{"compound": "Hg4TeSeS2", "space_group": "Cm", "method": "SevenNet-l3i5 (machine-learned potential)", "Hill-averaged shear modulus GH [GPa]": 9.72, "Hill-averaged Young's modulus [GPa]": 26.96, "Hill-averaged Poisson ratio": 0.386, "longitudinal sound velocity vl (polycrystalline) [km/s]": 2.672, "transverse elastic wave velocity in the polycrystal [km/s]": 1.150, "Debye temperature ΘD from the average sound velocity [K]": 124.1}
{"compound": "FeCoB2", "space_group": "P21/m", "method": "MACE-MPA-0 (machine-learned potential)", "average volume per atom [A^3/atom]": 7.8}